First-principles data

Interstitial Cu at the Ga core of the Lomer edge dislocation in GaAs in F-43m (Burgers vector 1/2⟨110⟩, line along ⟨110⟩, glide plane (001), core structure: 5/7 ring, one defect per 16.0 Å of line) was studied in r2SCAN (remark: the crystal between the cell's cores is strongly sheared), where its distance from Cu to its nearest atom (at the core, charge +1) equals 2.38 Å, its Löwdin charge of Cu (at the core, charge +1) equals 0.75 e, its distance of its best site from the core's centre (charge +1) equals 1.1 Å and its excess Voronoi volume of its best site in the clean core (charge +1) equals 8.5 %.

Within r2SCAN, Cu on Ga's site at the Sb core of the 90° Shockley partial in GaSb in F-43m (Burgers vector 1/6⟨112⟩, line along ⟨110⟩, glide plane (111), core structure: glide set, with the double-period reconstruction, one defect per 17.3 Å of line) is found to have a distance from Cu to its nearest atom (at the core, charge -2) of 2.51 Å, a Löwdin charge of Cu (at the core, charge -2) of 0.66 e, a distance of its best site from the core's centre (charge -2) of 1.2 Å and an excess Voronoi volume of its best site in the clean core (charge -2) of 2.3 %.